First-principles data

crystal & space group & functional & shear modulus [GPa] & Young's modulus [GPa] & lab value \\
\hline
ZrNb$_7$In$_{20}$ & Pmm2 & r2SCAN & 60 & 149 & - \\
BaTa3W3N9 & P31m & r2SCAN & 80 & 206 & - \\
TiPt5Si & Cmcm & r2SCAN & 52 & 146 & - \\
K$_2$ZnZrSe$_3$S & Cm & r2SCAN & 21 & 53 & - \\
V$_4$SiC$_3$ & P6$_3$/mmc & r2SCAN & 154 & 384 & - \\
Y$_2$Au$_2$In & P4/mbm & r2SCAN & 35 & 92 & - \\
ZnIn(PO4)(SO4) & I-4m2 & r2SCAN & 47 & 127 & - \\
Ti3WC4 & C2/m & r2SCAN & 221 & 531 & - \\
Be2C & Fm-3m & r2SCAN & 243 & 523 & Young's modulus 350 GPa (cubic, 293 K) \\
Ag2MgGeTe4 & I-42m & r2SCAN+rVV10 & 13 & 36 & - \\
Nd$_2$SmPa$_3$O$_{12}$ & Fddd & r2SCAN & 75 & 202 & - \\
Hf$_3$Si & P4$_2$/n & r2SCAN & 74 & 187 & - \\